Relaxed structures from a DFT study of CCHCCH(O)CH2CH2CC adsorbed on Ir(100)

They can include metastable forms and reference structures, such as a clean host or a free molecule. Learned potentials proposed many of the starting structures, and made any amorphous part.

A slab (C8H6Ir80O), relaxed in rev-vdW-DF2 with the first 48 atoms held:
95
Lattice="10.9144 0 0 0 10.9144 0 0 0 25" pbc="T T F"
Ir 0 0 6
Ir 2.729 0 6
Ir 5.457 0 6
Ir 8.186 0 6
Ir 0 2.729 6
Ir 2.729 2.729 6
Ir 5.457 2.729 6
Ir 8.186 2.729 6
Ir 0 5.457 6
Ir 2.729 5.457 6
Ir 5.457 5.457 6
Ir 8.186 5.457 6
Ir 0 8.186 6
Ir 2.729 8.186 6
Ir 5.457 8.186 6
Ir 8.186 8.186 6
Ir 1.364 1.364 7.929
Ir 4.093 1.364 7.929
Ir 6.822 1.364 7.929
Ir 9.55 1.364 7.929
Ir 1.364 4.093 7.929
Ir 4.093 4.093 7.929
Ir 6.822 4.093 7.929
Ir 9.55 4.093 7.929
Ir 1.364 6.822 7.929
Ir 4.093 6.822 7.929
Ir 6.822 6.822 7.929
Ir 9.55 6.822 7.929
Ir 1.364 9.55 7.929
Ir 4.093 9.55 7.929
Ir 6.822 9.55 7.929
Ir 9.55 9.55 7.929
Ir 0 0 9.859
Ir 2.729 0 9.859
Ir 5.457 0 9.859
Ir 8.186 0 9.859
Ir 0 2.729 9.859
Ir 2.729 2.729 9.859
Ir 5.457 2.729 9.859
Ir 8.186 2.729 9.859
Ir 0 5.457 9.859
Ir 2.729 5.457 9.859
Ir 5.457 5.457 9.859
Ir 8.186 5.457 9.859
Ir 0 8.186 9.859
Ir 2.729 8.186 9.859
Ir 5.457 8.186 9.859
Ir 8.186 8.186 9.859
Ir 4.085 1.336 11.821
Ir 1.37 1.378 11.823
Ir 6.823 1.359 11.785
Ir 9.555 1.352 11.808
Ir 1.395 4.111 11.841
Ir 4.096 4.08 11.817
Ir 6.827 4.086 11.801
Ir 9.566 4.109 11.806
Ir 1.362 6.835 11.814
Ir 4.088 6.811 11.817
Ir 6.814 6.83 11.835
Ir 9.55 6.829 11.821
Ir 4.091 9.548 11.804
Ir 6.821 9.536 11.805
Ir 9.541 9.545 11.805
Ir 1.339 9.573 11.775
Ir 10.899 2.737 13.632
Ir 0.004 5.473 13.643
Ir 8.206 5.468 13.63
Ir 8.182 8.189 13.642
Ir 10.912 8.207 13.632
Ir 2.707 10.9 13.624
Ir 10.907 10.908 13.634
Ir 2.631 2.716 13.689
Ir 5.541 2.714 13.692
Ir 8.242 2.76 13.692
Ir 5.538 5.389 13.686
Ir 2.675 8.244 13.716
Ir 5.475 10.884 13.72
Ir 8.188 10.911 13.736
Ir 2.718 5.426 13.816
Ir 5.422 8.135 13.77
C 6.821 0.989 14.85
C 3.979 7.475 14.929
C 6.908 2.347 15.249
O 4.048 2.695 15.201
C 4.327 5.088 15.299
C 3.644 6.284 15.684
C 4.215 3.805 16.099
H 7.235 4.152 16.267
C 6.778 3.176 16.497
H 2.971 6.35 16.548
H 3.291 3.858 16.71
C 5.354 3.407 17.06
H 7.386 2.716 17.296
H 5.001 2.484 17.549
H 5.432 4.178 17.843

A slab (C8H6Ir80O), relaxed in rev-vdW-DF2 with the first 48 atoms held:
95
Lattice="10.9144 0 0 0 10.9144 0 0 0 25" pbc="T T F"
Ir 0 0 6
Ir 2.729 0 6
Ir 5.457 0 6
Ir 8.186 0 6
Ir 0 2.729 6
Ir 2.729 2.729 6
Ir 5.457 2.729 6
Ir 8.186 2.729 6
Ir 0 5.457 6
Ir 2.729 5.457 6
Ir 5.457 5.457 6
Ir 8.186 5.457 6
Ir 0 8.186 6
Ir 2.729 8.186 6
Ir 5.457 8.186 6
Ir 8.186 8.186 6
Ir 1.364 1.364 7.929
Ir 4.093 1.364 7.929
Ir 6.822 1.364 7.929
Ir 9.55 1.364 7.929
Ir 1.364 4.093 7.929
Ir 4.093 4.093 7.929
Ir 6.822 4.093 7.929
Ir 9.55 4.093 7.929
Ir 1.364 6.822 7.929
Ir 4.093 6.822 7.929
Ir 6.822 6.822 7.929
Ir 9.55 6.822 7.929
Ir 1.364 9.55 7.929
Ir 4.093 9.55 7.929
Ir 6.822 9.55 7.929
Ir 9.55 9.55 7.929
Ir 0 0 9.859
Ir 2.729 0 9.859
Ir 5.457 0 9.859
Ir 8.186 0 9.859
Ir 0 2.729 9.859
Ir 2.729 2.729 9.859
Ir 5.457 2.729 9.859
Ir 8.186 2.729 9.859
Ir 0 5.457 9.859
Ir 2.729 5.457 9.859
Ir 5.457 5.457 9.859
Ir 8.186 5.457 9.859
Ir 0 8.186 9.859
Ir 2.729 8.186 9.859
Ir 5.457 8.186 9.859
Ir 8.186 8.186 9.859
Ir 1.398 1.345 11.85
Ir 4.095 1.375 11.816
Ir 6.822 1.391 11.806
Ir 9.564 1.362 11.811
Ir 1.379 4.07 11.823
Ir 4.094 4.111 11.812
Ir 6.818 4.105 11.81
Ir 9.555 4.099 11.799
Ir 1.333 6.8 11.775
Ir 4.092 6.828 11.803
Ir 6.822 6.834 11.804
Ir 9.54 6.827 11.804
Ir 1.349 9.532 11.819
Ir 9.543 9.546 11.83
Ir 4.08 9.553 11.813
Ir 6.818 9.555 11.795
Ir 10.902 2.736 13.639
Ir 8.217 2.756 13.624
Ir 2.71 5.462 13.617
Ir 5.46 5.481 13.628
Ir 8.192 5.46 13.631
Ir 10.907 5.458 13.629
Ir 10.905 8.163 13.638
Ir 10.91 10.912 13.646
Ir 5.521 0.072 13.723
Ir 8.202 0.059 13.723
Ir 2.678 2.756 13.719
Ir 5.533 2.777 13.66
Ir 2.674 8.125 13.703
Ir 8.17 8.18 13.725
Ir 2.679 0.045 13.797
Ir 5.431 8.164 13.929
C 6.901 9.208 14.86
C 3.914 8.797 15.001
C 4.178 0.295 15.252
O 4.2 2.695 15.268
C 6.869 10.548 15.301
C 3.547 10.01 15.694
C 4.381 1.517 16.091
H 6.398 2.287 16.149
H 2.883 9.971 16.566
C 6.592 0.197 16.674
C 5.817 1.531 16.707
H 3.613 1.581 16.887
H 7.555 0.348 17.192
H 6.049 10.336 17.246
H 5.759 1.878 17.75

A slab (C8H6Ir80O), relaxed in rev-vdW-DF2 with the first 48 atoms held:
95
Lattice="10.9144 0 0 0 10.9144 0 0 0 25" pbc="T T F"
Ir 0 0 6
Ir 2.729 0 6
Ir 5.457 0 6
Ir 8.186 0 6
Ir 0 2.729 6
Ir 2.729 2.729 6
Ir 5.457 2.729 6
Ir 8.186 2.729 6
Ir 0 5.457 6
Ir 2.729 5.457 6
Ir 5.457 5.457 6
Ir 8.186 5.457 6
Ir 0 8.186 6
Ir 2.729 8.186 6
Ir 5.457 8.186 6
Ir 8.186 8.186 6
Ir 1.364 1.364 7.929
Ir 4.093 1.364 7.929
Ir 6.822 1.364 7.929
Ir 9.55 1.364 7.929
Ir 1.364 4.093 7.929
Ir 4.093 4.093 7.929
Ir 6.822 4.093 7.929
Ir 9.55 4.093 7.929
Ir 1.364 6.822 7.929
Ir 4.093 6.822 7.929
Ir 6.822 6.822 7.929
Ir 9.55 6.822 7.929
Ir 1.364 9.55 7.929
Ir 4.093 9.55 7.929
Ir 6.822 9.55 7.929
Ir 9.55 9.55 7.929
Ir 0 0 9.859
Ir 2.729 0 9.859
Ir 5.457 0 9.859
Ir 8.186 0 9.859
Ir 0 2.729 9.859
Ir 2.729 2.729 9.859
Ir 5.457 2.729 9.859
Ir 8.186 2.729 9.859
Ir 0 5.457 9.859
Ir 2.729 5.457 9.859
Ir 5.457 5.457 9.859
Ir 8.186 5.457 9.859
Ir 0 8.186 9.859
Ir 2.729 8.186 9.859
Ir 5.457 8.186 9.859
Ir 8.186 8.186 9.859
Ir 4.064 1.344 11.769
Ir 1.353 1.368 11.803
Ir 6.816 1.368 11.795
Ir 9.55 1.38 11.805
Ir 1.37 4.083 11.803
Ir 4.088 4.079 11.809
Ir 6.814 4.104 11.809
Ir 9.539 4.09 11.826
Ir 1.38 6.811 11.815
Ir 4.127 6.805 11.849
Ir 6.826 6.835 11.821
Ir 9.553 6.845 11.8
Ir 4.098 9.531 11.816
Ir 1.361 9.55 11.808
Ir 6.815 9.568 11.816
Ir 9.541 9.565 11.818
Ir 0.005 0.026 13.631
Ir 2.72 0.004 13.628
Ir 5.433 0.017 13.613
Ir 8.185 0.049 13.625
Ir 2.726 2.708 13.629
Ir 10.908 2.72 13.636
Ir 2.743 5.44 13.639
Ir 2.715 8.192 13.639
Ir 5.401 2.667 13.709
Ir 0.073 5.408 13.718
Ir 5.375 8.214 13.7
Ir 0.04 8.252 13.741
Ir 8.154 2.785 13.771
Ir 5.441 5.497 13.795
Ir 8.281 5.525 13.785
Ir 8.257 8.291 13.752
C 9.771 6.432 14.824
C 6.705 3.414 14.935
C 6.927 5.822 15.302
C 9.63 7.751 15.284
O 6.755 8.24 15.277
C 6.31 4.592 15.685
C 6.848 7.085 16.133
H 5.615 4.496 16.529
H 5.901 7.054 16.706
C 9.201 8.159 16.654
H 8.926 9.224 16.654
C 8.021 7.275 17.135
H 8.402 6.274 17.395
H 10.038 8.032 17.362
H 7.621 7.724 18.057

A slab (C8H6Ir80O), relaxed in rev-vdW-DF2 with the first 48 atoms held:
95
Lattice="10.9144 0 0 0 10.9144 0 0 0 25" pbc="T T F"
Ir 0 0 6
Ir 2.729 0 6
Ir 5.457 0 6
Ir 8.186 0 6
Ir 0 2.729 6
Ir 2.729 2.729 6
Ir 5.457 2.729 6
Ir 8.186 2.729 6
Ir 0 5.457 6
Ir 2.729 5.457 6
Ir 5.457 5.457 6
Ir 8.186 5.457 6
Ir 0 8.186 6
Ir 2.729 8.186 6
Ir 5.457 8.186 6
Ir 8.186 8.186 6
Ir 1.364 1.364 7.929
Ir 4.093 1.364 7.929
Ir 6.822 1.364 7.929
Ir 9.55 1.364 7.929
Ir 1.364 4.093 7.929
Ir 4.093 4.093 7.929
Ir 6.822 4.093 7.929
Ir 9.55 4.093 7.929
Ir 1.364 6.822 7.929
Ir 4.093 6.822 7.929
Ir 6.822 6.822 7.929
Ir 9.55 6.822 7.929
Ir 1.364 9.55 7.929
Ir 4.093 9.55 7.929
Ir 6.822 9.55 7.929
Ir 9.55 9.55 7.929
Ir 0 0 9.859
Ir 2.729 0 9.859
Ir 5.457 0 9.859
Ir 8.186 0 9.859
Ir 0 2.729 9.859
Ir 2.729 2.729 9.859
Ir 5.457 2.729 9.859
Ir 8.186 2.729 9.859
Ir 0 5.457 9.859
Ir 2.729 5.457 9.859
Ir 5.457 5.457 9.859
Ir 8.186 5.457 9.859
Ir 0 8.186 9.859
Ir 2.729 8.186 9.859
Ir 5.457 8.186 9.859
Ir 8.186 8.186 9.859
Ir 6.835 1.336 11.775
Ir 1.395 1.386 11.825
Ir 4.111 1.359 11.825
Ir 9.552 1.364 11.788
Ir 1.35 4.099 11.829
Ir 4.086 4.084 11.816
Ir 6.818 4.091 11.806
Ir 9.55 4.117 11.835
Ir 1.333 6.818 11.812
Ir 4.093 6.816 11.794
Ir 6.811 6.817 11.811
Ir 9.546 6.808 11.831
Ir 6.814 9.54 11.804
Ir 9.539 9.544 11.797
Ir 1.364 9.567 11.803
Ir 4.105 9.554 11.821
Ir 2.727 0.011 13.641
Ir 8.19 2.704 13.617
Ir 10.868 2.677 13.622
Ir 8.154 5.453 13.647
Ir 8.18 8.191 13.633
Ir 10.889 8.229 13.626
Ir 5.478 10.906 13.641
Ir 8.188 10.907 13.624
Ir 10.904 10.909 13.625
Ir 5.518 2.675 13.703
Ir 2.664 5.541 13.745
Ir 10.874 5.461 13.733
Ir 2.686 8.221 13.661
Ir 5.46 8.167 13.731
Ir 2.637 2.713 13.819
Ir 5.471 5.426 13.95
C 4.445 6.891 14.892
C 4.812 3.894 14.997
C 2.414 4.236 15.296
C 3.087 6.962 15.276
C 3.595 3.53 15.686
O 0.158 5.124 15.673
C 1.339 4.62 16.269
H 1.368 7.547 16.34
H 3.633 2.854 16.549
C 2.311 7.021 16.562
H 1.055 3.738 16.883
C 1.959 5.674 17.224
H 2.868 7.642 17.284
H 2.852 5.219 17.682
H 1.237 5.876 18.03
